Q: What does r²SCAN + T-matrix and Boltzmann transport give for Se substituting for C in 3C-SiC (F4̄3m, No. 216) (charge +2, no free-carrier scattering) (remark: this method missed its lab check on dopants that give free carriers; the defect's scattering is probably a little low; may not be converged in the phonon mesh; rough, as it's largely extrapolated to long waves)?
A: The lattice thermal conductivity at 300 K (1e21 defects/cm³) is 84.5 W/(m K).